compound, symmetry, theory, result
CeS3, Cmcm, r2SCAN+rVV10 shifted to the HSE06 gap, computed absorption onset relative to the band gap 0.19 eV; optical absorption edge at 10 μm⁻¹ (direct transitions only) 1.86 eV; optical absorption coefficient for vertical transitions at a wavelength of 589 nm 22 per μm; ideal solar conversion efficiency of a 0.5 micron thick PV cell without phonon-assisted absorption 26.4 %
monoclinic CaO13P3Ti3, #11, r2SCAN+U, "density of states effective mass for electrons 5.0 m₀; effective density of states in the conduction band at 300 K 2.8e+20 cm^-3; energy of the next same-spin conduction band above the lowest conduction band 0.28 eV; exchange splitting between the conduction band minima of the two spin channels 0.59 eV; hole effective mass 13 m₀; m*_DOS,h 5.4 m₀"